DFT results

At the r2SCANh level, SnGe2N4 [Imma] (+1% biaxial strain in the (010) plane) shows a computed band gap Eg of 1.84 eV. When CaO (cubic, Fm-3m) is measured, the formation enthalpy is -635.1 kJ/mol (298 K). According to PBEsol+D3(BJ), CaO [Pm-3m] has a formation enthalpy of -2.89 eV per atom.